Simulation summary

compound & symmetry & method & result \\
\hline
tetragonal Ga$_{2}$Pd$_{2}$Y & #129 & DFT-r2SCAN & elastic modulus c$_{11}$ 132 GPa; elastic modulus c$_{12}$ 93.2 GPa; elastic modulus c$_{13}$ 122 GPa; elastic modulus c$_{33}$ 134 GPa; elastic modulus c$_{44}$ 34.8 GPa; elastic modulus c$_{66}$ 12.6 GPa \\
Y2Pd9Te & P4/mmm & DFT-r2SCAN & shear modulus G 51.2 GPa; Young's modulus of elasticity 137 GPa; ν 0.34; ρ 10.3 g/cm^3; bulk modulus −V(∂P/∂V) 140 GPa; universal anisotropy index A^U 0.29 \\
hexagonal Y$_{4}$GeN$_{3}$ & #194 & DFT-r2SCAN & Y 4d PDOS per atom integrated over occupied states 1.6; Y 4d-band center vs. E$_{F}$ (occupied states) -3.16 eV; Ge 4s PDOS per atom integrated over occupied states 1.5; Ge 4s-band center vs. E$_{F}$ (occupied states) -8.14 eV; Ge 4p PDOS per atom integrated over occupied states 2.8; Ge 4p-band center vs. E$_{F}$ (occupied states) -2.01 eV \\
tetragonal Rh$_{4}$Sc$_{3}$Ge & #123 & DFT-r2SCAN & Ge 4p PDOS per atom integrated over occupied states 2.9; Ge 4p-band center vs. E$_{F}$ (occupied states) -4.24 eV \\
trigonal NiYIO$_{6}$ & #149 & r2SCAN shifted to the HSE06 gap & static index of refraction (electronic only) 1.91; ε$_{∞}$ 3.66; index of refraction n for 589 nm light 1.95; long-wavelength birefringence 0.066; double refraction for 589 nm light 0.074; Abbe coefficient 38 \\
phe-BeP$_{2}$N$_{4}$ & - & DFT-r2SCAN & average volume of beryllium atoms by Bader partitioning 1.5 Å3; average volume of phosphorus atoms by Bader partitioning 3.3 Å3; average volume of nitrogen atoms by Bader partitioning 14.2 Å3 \\
cubic GaLa$_{4}$Se$_{3}$ & #221 & r2SCAN+rVV10 & cell volume per atom 28.7 Å^3/atom \\
trigonal MnCrSb$_{2}$ & #164 & DFT-r2SCAN & absolute value of the nuclear quadrupole coupling constant of manganese 18.2 MHz; highest Mn NQR frequency 5.45 MHz; V$_{zz}$(Sb) 1.45 ×10²¹ V/m²; (V$_{xx}$ − V$_{yy}$)/V$_{zz}$ at the Sb site 0.00; absolute value of the nuclear quadrupole coupling constant of antimony 19.0 MHz; highest Sb NQR frequency 5.71 MHz \\
BaSrCa2Se4 & P2/m & r2SCAN+rVV10 & elastic modulus c$_{11}$ 85.3 GPa; elastic modulus c$_{12}$ 25.4 GPa; elastic modulus c$_{13}$ 32.8 GPa; elastic modulus c$_{22}$ 84.6 GPa; elastic modulus c$_{23}$ 32.7 GPa; elastic modulus c$_{33}$ 80.9 GPa \\
rhombohedral Ag$_{4}$CaAs$_{2}$ & #166 & DFT-r2SCAN & E$_{form}$ -0.35 eV/atom \\
orthorhombic ZnRbIF$_{2}$ & #63 & r2SCAN+rVV10 shifted to the HSE06 gap & static index of refraction (electronic only) 1.65; ε$_{∞}$ 2.71; index of refraction n for 589 nm light 1.67; long-wavelength birefringence 0.082; double refraction for 589 nm light 0.092; Abbe coefficient 35 \\
C12H20CuN12Na2O18 & P-1 & r2SCAN+rVV10 & Pugh's ductility index (B/G) 2.64; longitudinal sound velocity v$_{L}$ 4.88 km s⁻¹; shear wave velocity 2.45 km s⁻¹; average sound velocity 2.74 km s⁻¹; Debye temperature (Θ$_{D}$) 392 K; theoretical minimum κ$_{L}$ 1.3 W/m-K \\